Simulation summary

Calculations on ZrTiMnAl3 (No. 186) with DFT-r2SCAN yield an elastic shear modulus of 88 GPa and an E-modulus of 210 GPa. Calculations on the (31-2) surface of Mg8Zn3GaSe12 (No. 8) with DFT-r2SCAN yield a surface formation energy of 0.45 J/m². With r²SCAN+rVV10, we obtain for the (102) surface of PbLu2Se4 (No. 62) a surface formation energy of 0.77 J/m². Calculations on the (01-12) surface of Y4Cu2Te3 (No. 164) with DFT-r2SCAN yield a surface formation energy of 0.70 J/m². With r²SCAN+U, we obtain for Fe2Cr3O12 (P-1) a maximum local magnetic moment of 3.93 Bohr magnetons, a magnetisation μ0M of 0.00 T and an E(lowest non-FM order) − E(FM) of -8 meV per magnetic atom. With DFT-HSE06, we obtain for BiAlO4 (No. 113) a computed E_gap of 1.29 eV. Calculations on MgRhSb (No. 216) with r²SCAN+rVV10 yield a crystallographic density Dx of 7.00 g/cm^3, a ΔE vs. competing phases of 41 meV atom⁻¹, an E_coh of 4.03 eV/atom and a D(EF) of 0.55 per eV per atom. Calculations on BiScSnO6 (P321) with an optimally tuned hybrid with spin-orbit coupling yield a computed E_gap of 3.21 eV. With DFT-r2SCAN, we obtain for Tl3InZr2O10 (No. 11) an elastic shear modulus of 40 GPa and an E-modulus of 111 GPa. Calculations on potassium trichlorocadmate (No. 62) with HSE06 with spin-orbit coupling yield a computed E_gap of 5.06 eV. Calculations on the (011) surface of Ac3BC2N (No. 10) with DFT-r2SCAN yield a surface formation energy of 0.85 J/m². Calculations on magnesium orthotellurate (No. 148) with DFT-r2SCAN yield a bulk modulus B0 of 137 GPa.